Simulation summary

We ran transition-state theory on rev-vdW-DF2//r2SCAN+rVV10 on the reaction Y-O-H* + ZnEt2 → Y-O-ZnEt* + C2H6 (next cycle's ligand exchange; following O-H* + YCp3 → O-Y(C5H5)2* + CpH and then O-Y(C5H5)2* + H2O → O-Y(C5H5)(OH)* + CpH and then O-Y(C5H5)(OH)* + H2O → O-Y(OH)2* + CpH; the grafted Y is bonded to three O and one OH of the surface) on α-cristobalite SiO2(101) at a hydroxyl coverage of 4.9 nm⁻² (one OH per silanol Si) (lateral cell size 1.63 nm²) (remark: r2SCAN+rVV10 missed its lab check on barriers; a surface group had already gained or lost an atom, unlike in the equation; the reference surface relaxed to a lower form; the starting fragment isn't quite the equation's) and found that its log10 of the first-order rate constant in s⁻¹ for barrier crossing from the adsorbed state at 300 °C is 3.6 and its log10 of the first-order rate constant in s⁻¹ for barrier crossing from the adsorbed state at 400 °C is 5.1.